DFT results

## CaInN (P4/nmm, #129)
HSE06 results
theoretical bandgap: 0.00 eV

## VIr<sub>5</sub> (Cmmm, #65)
r2SCAN results
remark: metallic, and in good metals electrons carry most of the heat
B/G: 1.59
speed of longitudinal sound waves: 5.71 km s⁻¹
transverse speed of sound: 3.34 km s⁻¹
mean sound velocity v<sub>m</sub>: 3.70 km s⁻¹
Debye temperature: 458 K
minimum phonon thermal conductivity: 1.2 W/m-K

## RbRhAs<sub>2</sub>O<sub>7</sub> (P-1, #2)
r2SCAN results
electron DOS effective mass: 3.6 m_e
CB effective density of states at room temperature: 1.7e+20 per cm³
splitting between the lowest and second-lowest conduction bands: 0.16 eV
effective mass of a hole (m*<sub>h</sub>): 5.2 m_e
m<sub>dh</sub>*: 5.8 m_e
300 K effective density of valence-band states N<sub>V</sub>: 3.5e+20 per cm³

## C5H5BF3NO (P-1)
r2SCAN+rVV10 results
energy separation between the two highest valence bands: 0.01 eV

## Ti<sub>2</sub>Sn<sub>3</sub>O<sub>10</sub> (Cmm2, #35)
r2SCAN results
elastic stiffness C11: 448 GPa
elastic stiffness C12: 14.7 GPa
elastic stiffness C13: 161 GPa
elastic stiffness C22: 437 GPa
elastic stiffness C23: 154 GPa
elastic stiffness C33: 449 GPa

## W<sub>2</sub>Rh<sub>3</sub>Ir<sub>3</sub> (P-6m2, #187)
r2SCAN results
CIE 1976 lightness: 82
CIE a*: -1
CIELAB yellow-blue coordinate b*: -2
C* value in CIELAB color space: 2

## Ba2SrAl2Si2 (Immm)
r2SCAN results
V/N: 30.3 A^3/atom

## Sc5Mg3 (P4/mmm)
r2SCAN results
ρλ along the worst axis: 318 ×10⁻¹⁶ Ω m²

## La<sub>5</sub>Pt<sub>4</sub>Au (Immm, #71)
r2SCAN results
luminous transmittance of a 10 nm thick film: 51 %
width of the energy range where the principal components of Re ε differ in sign: 0.00 eV
absorptive part ε<sub>2</sub> of the interband dielectric function averaged from 800 to 2500 nm: 18

## Li4PbCu3F12 (Im-3)
r2SCAN results
local magnetic moment on Cu: 0.76 μB
local magnetic moment on F: 0.06 μB

## TiPdPtGa (I-4m2, #119)
r2SCAN results
shortest Pd–Ga bond length: 2.73 Å
shortest Ti–Pd bond length: 2.73 Å
shortest Ti–Pt bond length: 2.73 Å

## NbIr3 (Pm-3m)
r2SCAN results
interband part of Im ε(ω) at a photon energy of 3 eV: 41
interband part of Im ε(ω) at a photon energy of 5 eV: 14